molybdenum disilicide in I4/mmm, Mn interstitial
functional: r2SCAN meta-GGA
Bader charge on Mn: -1.17 e
μ(Mn): 1.89 μ_B
relaxation volume: 20.4 Å³
minimum Mn-Si distance: 2.10 Å
minimum Mn-Mo distance: 2.49 Å

titanium disilicide in Cmcm, vacancy-mediated Mn diffusion, substituting for Ti, with an Ti vacancy partner, cell setting a < c < b
functional: r2SCAN meta-GGA
net Bader charge of the Mn atom in the transition state: 0.16 e
m_Mn at the TS: 2.35 μ_B
transition-state relaxation volume: 8.6 Å³
nearest manganese-silicon distance at the transition state: 2.22 Å
nearest manganese-titanium distance at the transition state: 2.88 Å

Ti2AlN in P63/mmc, Mn migration by the vacancy mechanism, on Al's site, paired with a vacancy of Al
functional: r2SCAN meta-GGA
manganese Bader net charge in the minimum-energy state: -0.79 e
Mn magnetic moment in the lowest-energy configuration: 3.72 μ_B
relaxation volume Ω<sub>rel</sub> of the lowest-energy state: 0.8 Å³
shortest Mn-Ti distance in the lowest-energy state: 2.84 Å
shortest Mn-Al distance in the lowest-energy state: 2.92 Å